Simulation summary

[DFT (PBE)] Mg3SbBi in P3m1, #156, +0.8% biaxial strain in the (0001) plane: E(ε) − E(0) = 1.037 meV atom⁻¹, mean in-plane stress σ∥ (positive = tensile) = 0.703 GPa
[DFT (PBEsol)] MgCdZn2O4 in P3m1, #156: ΔHf = -1.6 eV per atom
[HSE06@PBE] rock-salt caesium fluoride in Fm-3m, #225, +1.5% biaxial strain in the (001) plane: computed direct gap Eg,dir = 7.618 eV
[DFT (PBEsol)] Pd3Nb2Se8 in Pbam, at 3 GPa: average electron effective mass = 0.49 m0